Calculated properties

DFT-r2SCAN run on hexagonal VMo2P3 [#189] finished: ρ = 6.63 g/cm^3, energy relative to competing phases = 9 meV per atom, cohesive energy (E_coh) = 5.12 eV atom⁻¹, electronic density of states at the Fermi level N(E_F) = 0.56 per eV per atom